Computed values

TiNi5Cu2 (I4/mmm), neutral Ni vacancy (next to 8 Ni and 4 Ti), 32-atom simulation cell by r2SCAN meta-GGA => N(E) within ~0.4 eV of EF 0.802 states/eV per atom
RuNi3Si4 (R3) by DFT (PBEsol) => N(E) within ~0.4 eV of EF 0.306 states/eV per atom
CaPt2GaSi (Cmme) by HSE12s => N(E) within ~0.4 eV of EF 0.445 states/eV per atom
Mn3Ga (Pm-3m) by DFT-LDA => N(E) within ~0.4 eV of EF 1.366 states/eV per atom, DOS spin polarization near EF 46.22 %, maximum local spin moment 1.295 μ_B, magnetocrystalline anisotropy energy (MAE, easy axis positive) 0.000 meV atom⁻¹, magneto-crystalline anisotropy energy (MAE) per volume (positive values favour an easy axis) 0.000 MJ/m³, orbital magnetic moment μL of the most magnetic species 0.018 μ_B; vs measured: Mn3Ga (D0_22, I4/mmm): ordered moment = 3.29 μB (for Mn, 2b site, total magnitude, tilted 21 deg from c-axis, neutron diffraction), magnetic anisotropy constant = 1 MJ/m³ (298 K)